Mo4Ga3Se11 [P321]
functional: MPB, on r²SCAN with the gap of HSE06
smallest centre-to-centre separation of a waveguide pair at λ = 1550 nm: 1090 nm

Si3B3O9N [P-6c2]
functional: DFT (r2SCAN)
computed band gap: 5.40 eV

Heusler Ru2TaAl [Fm-3m], (110) surface
functional: DFT (r2SCAN)
γ_surf: 2.97 J/m²

calcium sulphate (CaSO4) [Pmn2_1]
functional: hybrid DFT (HSE06)
computed band gap: 8.00 eV